DFT results

Pb5S2SeTe2 (C2/m); hybrid DFT (HSE06); calculated width of the largest electronic gap close to E_F 0.928 eV; calculated ε(lowest unoccupied) − ε(highest occupied) 0.928 eV
Ni2As (Fm-3m), (111) surface, 15.6 Å film; DFT-PBEsol; surface formation energy 1.02 J m⁻²
ZnInNO (Pca21, No. 29), neutral missing In atom (V_{In}), 32-atom simulation cell; DFT-PBEsol; net magnetic moment of the simulation cell (spin only) 3 μ_B; maximum local spin moment 0.597 μ_B
(110)-oriented Ca2CdAs2 surface (Cmc21, No. 36), 12.4 Å thin film; DFT (r2SCAN); surface formation energy 1.00 J m⁻²
BaMg2AgGa (I4mm, No. 107), neutral Ga antisite on the Ag site (Ga_{Ag}), 25-atom simulation cell; DFT (r2SCAN); density of electronic states g(E) within roughly 0.4 eV on either side of the Fermi level 0.586 states/eV per atom
Ta3WMn2, (101)-oriented slab, t_film ≈ 12 Å, surface ∥ parent {310}_cubic, outermost Mn → Fe; HISS (remark: doubtful: the result may owe much to the strain of another method's geometry); electron work function 4.30 eV
TlLaCu2Cl6 (R-3, No. 148); hybrid DFT (HSE06); reflectance R at λ = 589 nm 8.790 %; 589 nm refractive index 1.843; k at 589 nm 0.000; 193 nm refractive index 1.907; k at 193 nm 0.244
cubic calcium metasilicate perovskite (Pm-3m, No. 221), substitutional S on the O site (S_{O}), substitution level 1/24; hybrid DFT (HSE06); average bond length at the dopant site (2 nearest neighbors) 2.095 Å; atomic volume change ΔΩ/Ω_0 4.628 %